Computed values

aluminum arsenide (AlAs) (F-43m), Mn_Al at the Al core of the perfect 60° dislocation, Burgers vector 1/2⟨110⟩, line along ⟨110⟩, glide plane (111), core structure: glide set, with a 5/7 ring and a single period, one defect per 16.1 Å of line | HSE06 on r2SCAN geometries (remark: the same calculation in r2SCAN missed its lab check in Si; includes the potential of a charged line, which depends on the cell) | dislocation binding energy of the defect with charge -1, positive if attractive 0.66 eV
AlP (F-43m), Mg on Al's site at the P core of the 30° Shockley partial, Burgers vector 1/6⟨112⟩, line along ⟨110⟩, glide plane (111), core structure: glide set, with its core atoms paired along the line, one defect per 15.5 Å of line | dielectric-dependent r2SCAN hybrid on r2SCAN geometries (remark: the same calculation in r2SCAN missed its lab check in Si; includes the potential of a charged line, which depends on the cell) | dislocation binding energy of the defect with charge -1, positive if attractive 0.66 eV
gallium nitride (GaN) (P63mc), Cd substituting for Ga at an undissociated basal screw dislocation, Burgers vector 1/3⟨11-20⟩, line along ⟨11-20⟩, core structure: shuffle set, in the middle of a six-membered ring, one defect per 12.7 Å of line | r2SCAN (remark: this method missed its lab check in Si) | dislocation binding energy of the defect with charge -1, positive if attractive 1.14 eV | dislocation binding energy of the defect with charge 0, positive if attractive 1.55 eV
gallium phosphide (GaP) (F-43m), As_Ga at the Ga core of the 90° Shockley partial dislocation, Burgers vector 1/6⟨112⟩, line along ⟨110⟩, glide plane (111), core structure: glide set, with the double-period reconstruction, one defect per 15.4 Å of line | HSE06 on r2SCAN geometries (remark: the same calculation in r2SCAN missed its lab check in Si; includes the potential of a charged line, which depends on the cell) | defect–dislocation binding energy at EF = EV + 0.75 eV, positive for attraction 2.23 eV | defect–dislocation binding energy at EF = EV + 1.72 eV, positive for attraction 1.55 eV
silicon carbide (SiC) (F-43m), B_Si at the C core of the 90° Shockley partial dislocation, Burgers vector 1/6⟨112⟩, line along ⟨110⟩, glide plane (111), core structure: glide set, with the double-period reconstruction, one defect per 12.3 Å of line | HSE06 on r2SCAN geometries (remark: the same calculation in r2SCAN missed its lab check in Si) | Eb to the dislocation (Eb > 0 attractive), EF at midgap, q_core = 0, q_bulk = -1 0.79 eV | dislocation binding energy of the defect with charge +1, positive if attractive 2.67 eV | dislocation binding energy of the defect with charge 0, positive if attractive 1.51 eV | dislocation binding energy of the defect with charge -1, positive if attractive 0.54 eV
Ag (Fm-3m), interstitial S at the 1/2⟨110⟩ edge dislocation, Burgers vector 1/2⟨110⟩, line along ⟨112⟩, glide plane (111), one defect per 9.9 Å of line | PBEsol (remark: the same calculation in r2SCAN missed its lab check) | Eb to the dislocation, positive if attractive 1.19 eV
tungsten (W) (Im-3m), substitutional Re on the W site at the 1/2⟨111⟩ edge dislocation, dislocation with b = 1/2⟨111⟩ lying along ⟨112⟩ in the (110) slip plane, defect–image distance 7.7 Å along the line | RPBE on PBEsol geometries (remark: the same calculation in r2SCAN missed its lab check) | Eb to the dislocation, positive if attractive 0.52 eV
Si (Fd-3m), Zr on Si's site at the perfect 60° dislocation, Burgers vector 1/2⟨110⟩, line along ⟨110⟩, glide plane (111), core structure: glide set, with a 5/7 ring and its core atoms paired along the line, one defect per 15.4 Å of line | HSE06 on r2SCAN geometries (remark: the same calculation in r2SCAN missed its lab check) | defect–dislocation binding energy at EF = EV + 0.23 eV, positive for attraction 1.87 eV | defect–dislocation binding energy at EF = EV + 0.73 eV, positive for attraction 1.69 eV
gallium arsenide (GaAs) (F-43m), Mn replacing Ga at a full screw dislocation, Burgers vector 1/2⟨110⟩, line along ⟨110⟩, core structure: glide set, reconstructed with a double period, one defect per 16.0 Å of line | HSE06 on r2SCAN geometries (remark: the same calculation in r2SCAN missed its lab check in Si) | defect–dislocation binding energy at EF = EV + 0.17 eV, positive for attraction 0.67 eV | defect–dislocation binding energy at EF = EV + 1.16 eV, positive for attraction 0.52 eV
AlN (P63mc), P on N's site at the threading screw (c-type) dislocation, Burgers vector [0001], line along [0001], lowest core structure found, one defect per 10.0 Å of line | HSE06 on r2SCAN geometries (remark: the same calculation in r2SCAN missed its lab check in Si; the core shifts or is rebuilt, so it depends on the defects' spacing) | defect–dislocation binding energy at EF = EV + 1.8 eV, positive for attraction 6.11 eV | defect–dislocation binding energy at EF = EV + 3.94 eV, positive for attraction 4.44 eV
cadmium telluride (CdTe) (F-43m), Cu interstitial at the Te-terminated core of the Frank partial dislocation of interstitial character, partial with b = 1/3⟨111⟩ bounding a (111) stacking fault, ξ ∥ ⟨110⟩, lowest-energy core of those found, 1 defect per 18.5 Å of line length | HSE06 on r2SCAN geometries (remark: the same calculation in r2SCAN missed its lab check in Si; the clean core has a lower form, which was corrected for; the core shifts or is rebuilt, so it depends on the defects' spacing; includes the potential of a charged line, which depends on the cell) | defect–dislocation binding energy at EF = EV + 0.33 eV, positive for attraction 1.08 eV | defect–dislocation binding energy at EF = EV + 1.44 eV, positive for attraction 1.92 eV
indium phosphide (InP) (F-43m), Mn_In at the In core of the perfect 60° dislocation, Burgers vector 1/2⟨110⟩, line along ⟨110⟩, glide plane (111), core structure: glide set, with a 5/7 ring and a single period, one defect per 16.7 Å of line | HSE06 on r2SCAN geometries (remark: the same calculation in r2SCAN missed its lab check in Si; includes the potential of a charged line, which depends on the cell) | dislocation binding energy of the defect with charge -1, positive if attractive 0.34 eV
Ge (Fd-3m), Ag on Ge's site at the 90° Shockley partial, Burgers vector 1/6⟨112⟩, line along ⟨110⟩, glide plane (111), core structure: glide set, with the double-period reconstruction, one defect per 16.1 Å of line | HSE06 on r2SCAN geometries (remark: the same calculation in r2SCAN missed its lab check in Si; an electronic state is unsure) | defect–dislocation binding energy at EF = EV + 0.04 eV, positive for attraction 1.21 eV | defect–dislocation binding energy at EF = EV + 0.61 eV, positive for attraction 1.36 eV
Nb (Im-3m), P on Nb's site at the 1/2⟨111⟩ edge dislocation, Burgers vector 1/2⟨111⟩, line along ⟨112⟩, glide plane (110), one defect per 8.0 Å of line | RPBE on PBEsol geometries (remark: the same calculation in r2SCAN missed its lab check in other metals) | Eb to the dislocation, positive if attractive 1.14 eV